First-principles data

- h-BN in P63/mmc, vacancy–Mg complex (VN–MgB), at the measured lattice, charge +1, spin 1/2, about Cs symmetry, nucleus: B with 3 N at 1.42 to 1.47 Å, 1.42 Å from the atom with the most spin, mean of 2 alike: r²SCAN on HSE06 geometries e²qQ/h for ¹¹B 3.67 MHz, net unpaired spin inside the atomic Voronoi polyhedron 0.011 electrons
- (10-14) surface of NiCl2, reaction Ni* + Cl* + Hacnac(g) → Ni(acnac)* + HCl(g) (acnac = 4-iminopent-2-en-2-olate) at a top Ni atom (originally bonded to 5 Cl), 1.44 nm^2 surface supercell: rev-vdW-DF2//r²SCAN+rVV10 (remark: not checked against measurements) ligand-uptake reaction energy 0.02 eV
- Si(100)-(2×1), with one H on each dimer atom, gain peak (mostly the C-N stretch of N bonded to C and Mo) in the infrared difference spectrum (after less before, reacting groups only, field normal to the surface, 20 cm-1 line width) of the step Si-H* + Mo(NtBu)2(NMe2)2 → Si-Mo(NtBu)2(NMe2)* + HNMe2, 1.2 nm² cell: r²SCAN+rVV10 (remark: not checked against measurements; the product may have lower forms) infrared intensity per cell of a single line as high as the gain peak 23 km/mol
- an O vacancy with added NH near the interface of HfO2/SiO2 on Si(001), 0.1 Å into the amorphous SiO2 from interface 1, the upper (001) face of Si against SiO2: DFT-r2SCAN (remark: one site in one model; not checked against measurements) binding energy with respect to a gas-phase NH radical, positive when bound, with charge q = 0 before and after 5.36 eV, E_bind (> 0 for bound) with respect to free NH•, EF at VBM(Si) 5.36 eV, E_bind (gas-phase NH radical reference, >0 = bound), EF at midgap of Si 5.36 eV, ΔEb (positive if bound) vs. free •NH, EF = Ec of Si 5.36 eV
- amorphous In-Ga-O with In:Ga = 2:1, O atom (neighbours Ga at 1.99 Å (which has 5 O), In at 2.15 Å (5 O), In at 2.22 Å (6 O), In at 2.23 Å (5 O); 2.49 Å from the defect) at an O vacancy holding one H (charge +1; as H on metal; the missing O was bonded to 4 In; nearest metals In at 2.0 Å, In at 2.2 Å, In at 2.3 Å, In at 2.6 Å and In at 3.6 Å): DFT-r2SCAN (remark: not checked against measurements; a learned potential made the glass; without the cell's charged background, about 0.2 eV higher per unit of positive charge; with the core hole its sign may differ) O 1s binding energy shift in the initial-state approximation, relative to the O mean in the pristine film 0.46 eV, initial-state contribution to the O 1s binding energy shift, referenced to the same atom with no defect present 0.47 eV
- 4H-SiC, Pt interstitial (Pt_{i}), 4H polytype, charge +1, spin 1/2, about C1 symmetry, nucleus: C with 4 Si at 1.88 to 1.90 Å, 2.99 Å from the atom with the most spin: DFT-HSE06 isotropic ¹³C hyperfine coupling constant 21.7 MHz, anisotropic ¹³C HFC A_aniso (A∥ = A_iso + 2A_aniso) 3.55 MHz, net unpaired spin inside the atomic Voronoi polyhedron 0.034 electrons, site-projected net spin of s character (PAW sphere) 0.004 electrons, PAW-sphere p spin population of the atom 0.018 electrons
- the gas-phase protolysis TiHF3 + H2 → TiH2F2 + HF: PW6B95-D3(BJ)//ωB97X-D3(BJ) (remark: the same calculation in ωB97M-V missed its lab check on transition metals' reaction enthalpies) H(products) − H(reactants) at 298 K 207.0 kJ/mol
- m-ZrO2, vanadium-for-Zr substitution, lowest-energy configuration for each charge state: DFT-r2SCAN (remark: not checked against measurements) defect relaxation volume for q = 0 -5.9 Å³
- amorphous Zr2Al2O7, reaction Al-O + H2 → Al-H + H-O of one molecule with one Al-O bond, at one 1.81 Å bond picked for a low product, with the attacked Al bonded to 5 O, and the leaving O to 2 Al and 1 Zr at angles of 104° and 136° to the bond: r²SCAN+rVV10 (remark: a learned potential made the glass; the attacked bond doesn't fully break) theoretical Eg(Γ) at the transition state 4.15 eV, theoretical zone-centre energy gap of the cell at the product geometry 3.76 eV
- ZrC in Fm-3m, Os on C's site: optB86b-vdW on r²SCAN geometries (remark: not checked against measurements) dissolution energy of Os with bulk Os and diamond as reference states 7.22 eV
- MgZnO2 (Pmc2₁) with 6.25% Ga substitution for Zn (1.3×10²¹ cm⁻³), ordered alloy, neutral dopants in a periodic supercell, undoped r2SCAN lattice parameters, without SOC: TASK on r²SCAN geometries (remark: not checked against measurements) cell volume times rms matrix element of the dopant potential between conduction states separated by 0.74 Å⁻¹ and lying 1.26 eV from the band edge 58 eV Å³
- Cu/Ag(111) (single adatom, 3% biaxial compression): r²SCAN+rVV10 (remark: this method missed its lab check on metal adatoms) adsorption energy referenced to the isolated gas-phase atom (negative if bound) -2.611 eV
- amorphous Si3N4 with 4.3 F and 4.3 NH per nm², etch step (*N)3SiF + H(g) → (*N)2SiHF + *N• (H• breaking the Si-N back bond, from the Si side), at a site with one Si that starts bonded to F at 1.58, N at 1.73, N at 1.77 and N at 1.80 Å, whose 1.80 Å bond breaks, 1.16 nm² cell: r²SCAN+rVV10 (remark: its edge-sharing tetrahedra may be unusually reactive; one patch of a glass that a learned potential made; one site of one small amorphous model; the surface is metastable, as it has a lower form) newly formed Si–H bond distance in the product state 1.46 Å
- reaction 1/2 [ScI3]2(g) + 7/2 Si2Cl6(g) → ScSi(s) + 3 SiCl4(g) + 3 SiCl3I(g): ωB97M(2) with measured sublimation enthalpies and rev-vdW-DF2's formation energy of the solid (remark: the same calculation in ωB97M-V missed its lab check) ΔH(298 K) of reaction 0.73 eV
- amorphous In-Ga-Zn-O (In:Ga:Zn = 1:4:1), O atom (bonded to 3 Ga; 3.67 Å from the defect) at interstitial H (charge +1; as a hydroxyl; nearest metals Ga at 2.3 Å, Ga at 2.4 Å, Ga at 2.7 Å, Ga at 3.0 Å and Ga at 3.0 Å): DFT-r2SCAN (remark: not checked against measurements; a learned potential made the glass; without the cell's charged background, about 0.2 eV higher per unit of positive charge; with the core hole its sign may differ) O 1s binding energy shift in the initial-state approximation, relative to the O mean in the pristine film -0.05 eV, initial-state contribution to the O 1s binding energy shift, referenced to the same atom with no defect present 0.16 eV
- intermediate in the aqueous oxidation of the Si-H bond of SiH-H on an edge of a ten-atom cage cut from silicon and capped with H, as on a (100) face (a cluster model of silicon) by ClO⁻, 3 further explicit waters, etchant at 1 mol/L, multistep oxidation; at this point: adduct: ωB97M-V/SMD//B3LYP-D4 Si-H Wiberg bond order (bond to the leaving group) 0.93, partial charge on the central Si from IAO population analysis 0.36 e, leaving H atom charge (IAO) -0.13 e, Si-O Wiberg bond order (new bond) 0.15
- gaseous zirconium tetraiodide (ZrI4), Zr atom (bonded to 4 I), isolated molecule: all-electron r²SCAN ΔSCF on r²SCAN+rVV10 geometries (remark: its lab check passed, but lacked some of these elements; less sure for a transition metal in a compound) Zr 3d5/2 XPS peak shift in binding energy, referenced to Zr with 4 bonded Cl neighbours in ZrCl4 vapour -1.24 eV
- a-As2Se3, reaction As-Se + HCl → As-Cl + H-Se of one molecule with one As-Se bond, single reaction site picked for a low TS: breaking bond 2.42 Å, first shell of attacked As 3 Se, first shell of leaving Se 2 As, angle at leaving atom 105°: rev-vdW-DF2 on r²SCAN+rVV10 geometries (remark: barely checked against measurements; a learned potential made the glass; probably about 0.2 eV too low, to judge by coupled cluster on molecules; the attacked bond doesn't fully break) transition state energy ETS (referenced to the free gas and pristine glass) 0.12 eV, energy barrier relative to the most stable pre-reaction complex at the bond 0.54 eV
- gaseous Pt(CO)2(py), name: dicarbonyl(pyridine)platinum: binary-encounter-Bethe (BEB) theory on Hartree-Fock orbitals with an ωB97M-V threshold (remark: not checked against measurements) peak total electron-impact ionisation cross-section 23.6 Å², peak position of the electron-impact ionization cross section 81 eV
- Ta2N in P-31m, interstitial B, another low site, B next to 6 Ta and 1 N, host N displaced off the lattice sites, 2.09 Å from the nearest ideal Ta site: DFT-r2SCAN (remark: not checked against measurements; the lowest interstitial has a host atom off its site, which may take a high barrier to reach) energy relative to r2SCAN's most stable site (B next to 6 Ta, host N displaced off the lattice sites), without zero-point energy 0.08 eV
- gas-phase proton-transfer reaction RuH(O)F3 + H2 → RuH2(O)F2 + HF: PBE0-D3(BJ)//ωB97X-D3(BJ) (remark: the same calculation in ωB97M-V missed its lab check on activation energies; a species has a lower, rearranged form) ΔH‡ (298 K, singlet path, vs. separated reactants) 96.4 kJ/mol
- first intermediate in the aqueous cleavage of the Ge-Ge bond of Ge(OH)F2-GeH3 (a cluster model of germanium) by water, 3 further explicit waters, in pure water, associative path; at this point: adduct: ωB97M-V/SMD//B3LYP-D4 WBI of the Ge–Ge bond to the leaving group 0.91, partial charge on the central Ge from IAO population analysis 1.40 e, leaving Ge atom charge (IAO) 0.27 e
- amorphous In-Ga-Zn-O (In:Ga:Zn = 1:2:1), Ga atom (bonded to 4 O; 3.40 Å from the defect) at an O vacancy holding one H (charge -1; as H on metal; the missing O was bonded to 1 In, 1 Ga and 1 Zn; nearest metals Zn at 1.7 Å, Ga at 1.9 Å, In at 2.6 Å, Ga at 3.0 Å and Ga at 3.4 Å): LAK on r²SCAN geometries (remark: such values missed their lab check; a learned potential made the glass; it may ionize in a larger cell; metals trap two of the electrons, and in HSE06 such forms are almost never as stable as charge +1) ⁷¹Ga QCC (C_Q) 8.6 MHz
- hexagonal La2O3 in P-3m1, vacancy–Al complex (VO–AlLa), charge +2, at a 6-fold site of O, 4-fold site of O and a 4-fold site of O, C1 symmetry, local vibrational mode: the highest of 4: DFT-r2SCAN fractional contribution to the kinetic energy of the mode from one oxygen atom located 1.81 Å from the defect aluminum 0.42, fractional contribution of the defect's aluminum atom to the kinetic energy of the mode 0.28, fractional contribution to the kinetic energy of the mode from one oxygen atom located 1.82 Å from the defect aluminum 0.22, angle between the c axis and the displacement of the defect Al atom 38 deg
- Q³ α-cristobalite SiO2(101) surface (4.9 SiOH nm⁻²), band of the Si-O stretch of O bonded to Si and Ta (mixed with the Ta-O stretch of O bonded to Si and Ta; one mode per cell) at the reacting site after the step Ta-O-H* + HfCl4 → Ta-O-HfCl3* + HCl (earlier: TaCl5 binds at O-H and loses Cl as HCl, then H2O replaces the grafted group's Cl with OH, releasing HCl (four times)), supercell cross-section 1.6 nm²: r²SCAN+rVV10 (remark: the product may have lower forms) mean bond length ⟨r⟩ of the stretching bonds 1.617 Å, longitudinal Cartesian force constant between the bonded atoms 24.1 eV/Å², contribution of the assigned motion to the band 50 %
- non-crystalline HfO2 layer over a non-crystalline InGa3Zn2O8 underlayer, O atom (bonded to 1 H at 0.97 Å, 1 Zn at 2.02 Å, 1 In at 2.18 Å and 1 Hf at 2.30 Å; bonded to the added H; 0.1 Å into the amorphous InGa3Zn2O8 from the interface) at a Ga vacancy with added H (charge +1; spin moment 1 μB; 1.4 Å into the amorphous InGa3Zn2O8 from the interface) in a stack: PBEsol ΔSCF on HSE06 geometries (remark: atoms' shifts narrowly missed their lab check; one small model of the interface; includes a wider rearrangement of the stack; atoms move off their sites; the passivant doesn't stay bonded at the defect) initial-state part of the defect-induced O 1s BE shift (same atom, with vs. without the defect) 1.37 eV, final-state (screening) contribution to the O 1s binding energy shift relative to the same atom in the defect-free structure 0.69 eV
- amorphous In-Ga-Zn oxide (In:Ga:Zn = 3:1:1), In atom (bonded to 5 O; 3.18 Å from the defect) at an O vacancy with one H 3.9 Å away (charge +1; as H on metal; the missing O was bonded to 1 In and 3 Zn; the metals nearest to the vacant site are Zn at 2.0 Å, Zn at 2.1 Å, Zn at 2.4 Å, In at 2.5 Å and In at 3.0 Å): DFT-r2SCAN (remark: not checked against measurements; a learned potential made the glass; without the cell's charged background, about 0.2 eV higher per unit of positive charge; with the core hole its sign may differ) In 1s binding energy shift in the initial-state approximation, relative to the In mean in the pristine film 0.15 eV, initial-state contribution to the In 1s binding energy shift, referenced to the same atom with no defect present -0.01 eV
- aqueous-phase reaction between NH2OH and SiH(SiH3)(OSiH3)2 forming Si(ONH2)(SiH3)(OSiH3)2 and H2, purely implicit solvation in pure water, undissociated molecules at 1 M: PBE0-D3(BJ)/SMD//B3LYP-D4 (remark: checked against only a few measurements) Gibbs free energy of reaction at 25 °C -71.4 kJ/mol
- Ni2Al3 in P-3m1, Mo diffusing by the vacancy mechanism, replacing nickel, with a nickel-site vacancy as its partner: PBEsol on r²SCAN geometries (remark: the same calculation in r2SCAN missed its lab check; an upper bound) activation energy of diffusion at a fixed vacancy concentration 1.56 eV
- single W adatom on the Ru(0001) surface whose outermost layer is one-quarter Zr: r²SCAN+rVV10 (remark: not checked against measurements; the added element's arrangement is assumed) hopping barrier along the easiest diffusion direction 2.474 eV
- protolytic ligand exchange Zr(N(CH3)2)4 + CH3OH → Zr(N(CH3)2)3(CH3O) + HN(CH3)2 in the gas phase: ωB97X-D3(BJ) r_Zr–O (new bond in product 1) 1.95 Å, Mayer bond order of the new Zr-O bond in the first product 0.83, q_Zr (Hirshfeld, product 1) 0.70 e, length of the new hydrogen–nitrogen bond in the second reaction product 1.01 Å, MBO(H–N) for the new bond in the second product 0.98
- solution-phase equilibrium C2H3O2⁻ + [La(C2H3O2)(H2O)8]²⁺ ⇌ [La(C2H3O2)2(H2O)5]⁺ + 3 H2O (solvent: water), ligand, in any protonation state: acetate: ωB97M-V/SMD//B3LYP-D4 with 12 explicit outer waters (remark: this method missed its lab check; the method's mean absolute error on like measurements is 2.5 log units) base-10 logarithm of the binding constant K at 25 °C 3.3, standard molar Gibbs energy of reaction at 25 °C -18.6 kJ/mol